DFT results

YZnInTe3 [Pnma] was studied in r2SCAN+rVV10, where its number of electrons in occupied 5s states per Te atom equals 1.8, its band center ε_5s − E_VBM of occupied Te states equals -11.14 eV, its number of electrons in occupied 5p states per Te atom equals 4.6 and its band center ε_5p − E_VBM of occupied Te states equals -2.54 eV.

BaRhInGe [P4/nmm, #129] was studied in DFT-r2SCAN, where its ε1 at 633 nm equals -5.6 and its dielectric loss factor ε″ at 633 nm wavelength equals 10.

Rb3UI2Cl6 [C2/m, #12] was studied in r2SCAN+U shifted to the HSE06 gap, where its n(589 nm) at 10° from the a axis equals 1.81, its RI at 589 nm (close to the ab-plane normal) equals 1.93 and its b-axis refractive index at 589 nm equals 1.88.

Within r2SCAN + SOC, Co2Ir3 [R-3m, #166] is found to have a magnetocrystalline anisotropy energy per unit volume of 5.14 MJ/m³ and an E_MCA of 1.0 meV per magnetic atom.